DFT results

crystal; space group; theory; median ħω of optical transitions [eV]
rhombohedral Ag3TeS3F; R3m, rhombohedral; M06-HF; 12.34